* MgZn2Cd2O5 (Cm): PBE (remark: doubtful: it includes the strain energy of another functional's geometry) enthalpy of mixing ΔH_mix from the Cm end members MgZn4O5 and MgCd4O5 10.42 meV atom⁻¹